{"compound": "RhNi₂PdO₆", "space_group": "R3, rhombohedral", "method": "r2SCAN meta-GGA", "density of states within about 0.4 eV of the Fermi level [states/eV per atom]": 0.324, "spin polarisation near the Fermi level [%]": 84.84, "largest spin moment on one atom [μB]": 1.461}
{"compound": "Zr₃Sb₄", "space_group": "I4/mmm, tetragonal", "method": "HSE06 hybrid DFT", "density of states within about 0.4 eV of the Fermi level [states/eV per atom]": 0.395}
{"compound": "β-AuTi₃", "space_group": "Pm3̄n, cubic", "system": "Cd-on-Au substitution (CdAu), 1 in every 16 substituted", "method": "DFT-LDA", "density of states within about 0.4 eV of the Fermi level [states/eV per atom]": 1.108}
{"compound": "Mg3Ag7Ga2", "space_group": "I4/mmm", "method": "BLYP", "density of states within about 0.4 eV of the Fermi level [states/eV per atom]": 0.264}
{"compound": "Hf₄BaS₈", "space_group": "R3̄m, rhombohedral", "system": "Cl-on-S substitution (ClS) (site 2 of 2), 1 in every 16 substituted", "method": "r2SCAN meta-GGA", "density of states within about 0.4 eV of the Fermi level [states/eV per atom]": 0.357}
{"compound": "CdMg₃Te₄", "space_group": "Pm3̄m, cubic", "method": "DFT (PBEsol)", "density of states within about 0.4 eV of the Fermi level [states/eV per atom]": 0.240, "shear modulus (Hill average) [GPa]": 29.37, "Young's modulus (Hill average) [GPa]": 74.21, "highest zone-centre vibration of the computed cell [cm⁻¹]": 170.4, "energy of mixing from CdTe and MgTe in the Fm-3m structure [meV/atom]": 7.751, "Poisson's ratio (Hill average)": 0.263}
{"compound": "Sr2Rh3AgSb4", "space_group": "P-4m2", "method": "LDA+SOC", "density of states within about 0.4 eV of the Fermi level [states/eV per atom]": 0.585}
{"compound": "Ga₃Pt₄Y₂Si", "space_group": "C222, orthorhombic", "system": "Pb-on-Ga substitution (PbGa) (4-fold site), 1 in every 9 substituted", "method": "HSE06 hybrid DFT", "density of states within about 0.4 eV of the Fermi level [states/eV per atom]": 0.320}
{"compound": "Rh₂Zr", "space_group": "Pnma, orthorhombic", "method": "r2SCAN meta-GGA", "density of states within about 0.4 eV of the Fermi level [states/eV per atom]": 0.655}
{"compound": "WTaSe₄", "space_group": "P6̄m2, hexagonal", "system": "neutral interstitial F (Fᵢ), 24-atom host supercell", "method": "DFT-LDA", "density of states within about 0.4 eV of the Fermi level [states/eV per atom]": 0.226}
{"compound": "Ge₁₀Si₃C₃", "space_group": "P3m1, trigonal", "system": "neutral missing Si atom (VSi) (next to 4 Ge), 48-atom host supercell", "method": "DFT (PBEsol)", "remark": "doubtful: a label or description may not fit the structure that was computed", "density of states within about 0.4 eV of the Fermi level [states/eV per atom]": 0.194}
{"compound": "Cu₂Ca₃O₄Br₂", "space_group": "I4/mmm, tetragonal", "method": "HSE06+D3(BJ)", "density of states within about 0.4 eV of the Fermi level [states/eV per atom]": 0.112}